First-principles data

Within transition-state theory on optB88-vdW//r2SCAN+rVV10 (no better than guessing on published processes), the initial uptake of tetrakis(dimethylamido)hafnium after the inhibitor trimethoxy(propyl)silane (100 Pa; a full layer wherever it stays) on clean W(110) vs. amorphous Ta2O5 with 4.7 OH/nm² (p_precursor = 10 Pa) (remark: r2SCAN+rVV10 missed its lab check on sticking probabilities; first steps on ideal surfaces, not a film's selectivity; one patch of a glass that a learned potential made; the slab has a lower form; this approach missed its lab check on selectivity; uptake on Ta2O5 may be too high) is found to have a log10[uptake rate on W(110) / uptake rate on Ta2O5] at 150 °C of -14.8.